Simulation summary

DFT (LDA) predicts that Mg6IrRh2Cu3 (space group C2/m, #12) has a calculated VBM–CBM gap of 0.00 eV.

AM05 gives GaAl2NAs2 (space group Cm) a DOS within ~0.4 eV of E_F of 0.097 states/eV per atom.

HISS predicts that Al2Ge2Se3S (space group Fmm2) has a DOS within ~0.4 eV of E_F of 0.191 states/eV per atom.

DFT-HSE06 gives Ba2CuNiO4 (space group C2/m) a maximum site-projected spin moment of 0.652 μ_B.

PET-MAD-S 1.6 (machine-learned potential) predicts that Zr2Mo3N5 (space group P-6m2, #187) (remark: without LO-TO splitting) has a maximum zone-center phonon frequency (no LO-TO splitting) of 604 cm⁻¹.

DFT-r2SCAN gives Ag2CaPbCl6 (space group R3, #146) a volumetric mass density of 4.174 g/cc, a mean NN distance of 2.711 angstrom, a length of lattice vector a of 7.008 angstrom, a c lattice constant of 18.96 angstrom and an average distance between Ag and its 6 nearest neighbours of 2.785 angstrom.

DFT-r2SCAN gives Heusler TiPd2In an E_f of -0.63 eV per atom.

DFT-PBEsol gives ordered In0.25Al0.75Sb (space group I-42m, #121) (biaxially strained by +2% in the (100) plane) (remark: without LO-TO splitting) a maximum zone-center phonon frequency (no LO-TO splitting) of 317 cm⁻¹.

PET-OMat-S (machine-learned potential) predicts that LiCuTe (space group F-43m, #216) has a frequency of the lowest Γ-point optical mode (negative values denote imaginary frequencies) of 102.2 cm⁻¹.

DFT-PBEsol predicts that beta-NaFeO2-type MgSnN2 (remark: doubtful) has a static dielectric constant of 10.4.

r2SCAN+D3(BJ) gives Bi2Te3-type In2Te3 (+4.5% [11-20] uniaxial strain) a DOS within ~0.2 eV of E_F of 0.239 states/eV per atom, an E_strain of 10.47 meV/atom and a uniaxial tensile stress (negative in compression) of 2.262 GPa.

HSE12s predicts that rhombohedral Sb (biaxially strained by +1.5% in the (10-10) plane) has a frequency of the lowest Γ-point optical mode (negative values denote imaginary frequencies) of 126.6 cm⁻¹.